{"compound": "amorphous indium gallium zinc oxide with an atomic ratio of In:Ga:Zn = 2:1:1", "system": "O atom (neighbours In at 2.09 Å (which has 5 O), In at 2.16 Å (6 O), Zn at 2.33 Å (5 O), In at 2.38 Å (6 O); 2.59 Å from the defect) at interstitial H (charge -1; as H on metal; nearest metals Ga at 1.6 Å, Zn at 2.4 Å, In at 2.7 Å, In at 3.3 Å and In at 3.3 Å)", "method": "r2SCAN ΔSCF", "remark": "not checked against measurements; a learned potential made the glass; usually not the lowest form at this charge; without the cell's charged background, about 0.2 eV higher per unit of positive charge", "ΔBE(O 1s) relative to the O mean in the defect-free film [eV]": -0.96}
{"compound": "InP", "space_group": "F-43m", "system": "interstitial Cu at the intrinsic stacking fault on (111), charge +1", "method": "r2SCAN (VASP)", "QTAIM charge of Cu at the energetically most favorable site in the fault [e]": 0.2, "minimum Cu–P separation for the most stable site within the fault [Å]": 2.370, "Bader charge on Cu in the bulk-like region far from the fault [e]": 0.3, "shortest nearest-neighbour distance d(Cu–P) at a site remote from the fault [Å]": 2.388}
{"compound": "amorphous HfO2 with 6.7 OH per nm²", "system": "reaction O-[C3H9Si]* + Hf(NMe2)4 → O-Hf(NMe2)3* + [C3H9Si]NMe2 (Hf(NMe2)4 = tetrakis(dimethylamido)hafnium) at a full inhibitor layer of (dimethylamino)trimethylsilane (bound by SiMe3(NMe2) + H* → SiC3H9* + C2H7N; 2.5 per nm²), 1.19 nm² cell, gas at 10 Pa", "method": "transition-state theory on optB88-vdW//r2SCAN+rVV10", "remark": "not checked against measurements; an unconfirmed saddle; one patch of a glass that a learned potential made; other bonds change too; with estimated vibrations", "log10 of the rate constant from the adsorbed state in s⁻¹ at 250 °C": -8.4}
{"compound": "S at the Σ9 (114)[11̄0] symmetric tilt grain boundary in bcc Mo", "system": "at interstitial sites, 4.75 atoms nm⁻² of solute", "method": "LAK + Landauer transport", "remark": "the same calculation in r2SCAN missed its lab check on pure metals' clean boundaries; the solute changed the boundary's structure; may not be converged", "excess specific resistance relative to the clean boundary [fΩ m²]": 0.296, "ASR (area-specific resistance) [fΩ m²]": 1.25, "mean electron reflectance [%]": 59.8, "area-normalized Landauer conductance [×10¹⁵ S/m²]": 0.4766}
{"compound": "gaseous Ga(O)Me", "system": "name: methyloxogallium", "method": "ωB97M-V without VV10//ωB97X-D3(BJ)", "permanent dipole moment [D]": 5.89}
{"compound": "4H-SiC(0001̄) with H on all other sites", "system": "reaction C2H4(g) → C2H4* (addition to dangling bonds; one C atom bonds to each site) at two neighbouring top atoms (bare C and bare C), periodic surface cell, 0.98 nm²", "method": "r2SCAN+rVV10", "product r(C–C), min of 2 new bonds [Å]": 1.57, "product C-C bond distance (longer of the two bonds formed) [Å]": 1.57}
{"compound": "rhombohedral ordered PbZr₀.₅Ti₀.₅O₃", "space_group": "R3m, No. 160", "system": "lead-site molybdenum, substitutional site 3a, coordination number 9 with O ligands, mean bond length at the site 2.77 Å", "method": "DFT (r2SCAN)", "remark": "a lower state may be missing; the spin is unsure", "on-site magnetic moment of Mo in the -2 charge state, integrated over the PAW sphere [μ_B]": 1.78, "on-site magnetic moment of Mo in the -3 charge state, integrated over the PAW sphere [μ_B]": 1.07}
{"compound": "surface-bound Al(N(CH₃)₂)I2 on Al₃Sc (111), Al/Sc-terminated", "method": "optB88-vdW//rev-vdW-DF2", "remark": "the same calculation in rev-vdW-DF2 missed its lab check on binding energies", "harmonic Gibbs free energy of adsorption at 10 Pa and 200 °C [eV]": -1.04, "harmonic Gibbs free energy of adsorption at 10 Pa and 300 °C [eV]": -0.76, "harmonic Gibbs free energy of adsorption at 10 Pa and 400 °C [eV]": -0.48}